DFT results

| compound | space group | functional | result |
|---|---|---|---|
| TaAsO$_{4}$ | P$\bar{1}$ | r2SCAN | density of states effective mass for electrons 1.7 m₀; CB effective density of states at 300 K 5.6e+19 per cm³; ΔE to next CB 0.19 eV; hole effective mass 2.5 m₀; valence-band density-of-states effective mass 2.7 m₀; N$_{v}$ at 300 K 1.1e+20 per cm³ |
| Ni$_{3}$Ba$_{2}$NaO$_{6}$ | C2/m | r2SCAN+U | density of states effective mass for electrons 11 m₀; CB effective density of states at 300 K 9.5e+20 per cm³; energy separation to the next conduction band of the same spin 0.00 eV; opposite-spin CB edge relative to the overall CB minimum 0.78 eV; hole effective mass 12 m₀; valence-band density-of-states effective mass 9.1 m₀ |
| YInTeO6 | P312 | r2SCAN | density of states effective mass for electrons 0.43 m₀; CB effective density of states at 300 K 7e+18 per cm³; ΔE to next CB 3.00 eV; hole effective mass 6.9 m₀; valence-band density-of-states effective mass 11 m₀; N$_{v}$ at 300 K 8.7e+20 per cm³ |
| C$_{9}$H$_{12}$CuN$_{4}$O$_{6}$ | P$\bar{1}$ | r2SCAN+rVV10 | density of states effective mass for electrons 16 m₀; CB effective density of states at 300 K 1.5e+21 per cm³; energy separation to the next conduction band of the same spin 0.00 eV; opposite-spin CB edge relative to the overall CB minimum 1.38 eV; hole effective mass 18 m₀; valence-band density-of-states effective mass 12 m₀ |
| Ag2CdSBr2 | Cmc21 | r2SCAN+rVV10 | density of states effective mass for electrons 0.22 m₀; CB effective density of states at 300 K 2.6e+18 per cm³; ΔE to next CB 1.65 eV; hole effective mass 1.4 m₀; valence-band density-of-states effective mass 4.0 m₀; N$_{v}$ at 300 K 2e+20 per cm³ |
| SrAgW2O8 | P-1 | r2SCAN | density of states effective mass for electrons 7.3 m₀; CB effective density of states at 300 K 5e+20 per cm³; energy separation to the next conduction band of the same spin 2.58 eV; hole effective mass 0.82 m₀; valence-band density-of-states effective mass 2.0 m₀; N$_{v}$ at 300 K 7.3e+19 per cm³ |
| KAlB$_{4}$H$_{16}$ | Fddd | r2SCAN | density of states effective mass for electrons 2.6 m₀; CB effective density of states at 300 K 1.1e+20 per cm³; ΔE to next CB 0.00 eV; hole effective mass 3.8 m₀; valence-band density-of-states effective mass 6.8 m₀; N$_{v}$ at 300 K 4.4e+20 per cm³ |
| Ca2MgS3 | P-3m1 | r2SCAN | density of states effective mass for electrons 1.1 m₀; CB effective density of states at 300 K 3.1e+19 per cm³; ΔE to next CB 1.61 eV; hole effective mass 0.82 m₀; valence-band density-of-states effective mass 0.84 m₀; N$_{v}$ at 300 K 1.9e+19 per cm³ |